DFT results

We ran rev-vdW-DF2 on MgGeO2 (Pm) and found that its mean distance from the Ge site to its 3 nearest neighbours is 2.002 Å.